Simulation summary

According to r2SCAN meta-GGA, the 193Ir nuclear gamma resonance (NGR) spectrum of IrFe8Nb3 (R3m) has an Ir isomer shift δ (vs. Ir metal) of 0.39 mm/s. At the r2SCAN meta-GGA level, the 193Ir nuclear gamma resonance (NGR) spectrum of IrNi5Fe2 (Pbam) shows an Ir isomer shift δ (vs. Ir metal) of 0.72 mm/s. According to r2SCAN meta-GGA, the 193Ir nuclear gamma resonance (NGR) spectrum of ZnIr2Ta (I4/mmm) has an Ir isomer shift δ (vs. Ir metal) of 0.35 mm/s. According to r2SCAN meta-GGA, the 193Ir nuclear gamma resonance (NGR) spectrum of CuIrZr4 (P4/mmm) has an Ir isomer shift δ (vs. Ir metal) of 1.58 mm/s.